First-principles data

When a parallel bilayer of MgCl2 on GaS midway between AbbA BcA and AbbA CaB stacking (bottom-up stacking notation, uppercase anions, strained into a commensurate 1×1 cell) is calculated with rev-vdW-DF2 (remark: not checked against measurements), the energy relative to AbbA BcA stacking is 10.32 meV per unit cell, the interlayer spacing between the facing atomic planes is 3.242 Å and the electrostatic potential step (vacuum above minus below) is 92.7 mV.